Computed values

compound  case  functional  remark  result
Si0.5Ge0.5(100)-(2×1), with one H on each dimer atom  O atom (in C5H11O2; bonded to C, and to Si of the surface) of reacted tBuCOOH (turned into C5H11O2 (with H from the slab, on Si)), coverage 0.82 per nm²  HSE06 ΔSCF on r2SCAN+rVV10 geometries  not checked against measurements; one random arrangement of the alloy; other products may be lower  core-level O 1s binding-energy shift (relative to O bonded to C in gaseous tBuCOOH) -1.65 eV
neon–magnesium neutral-atom pair in isolation  lowest state found, E(AB) − E(A) − E(B)  scalar-relativistic CCSD(T)  not checked against measurements  interaction energy (0.35 Å apart) 841.9 eV; interaction energy (0.4 Å apart) 594.8 eV; interaction energy (0.45 Å apart) 433.1 eV; interaction energy (0.5 Å apart) 324.9 eV; interaction energy (0.6 Å apart) 200.6 eV; interaction energy (0.7 Å apart) 139.1 eV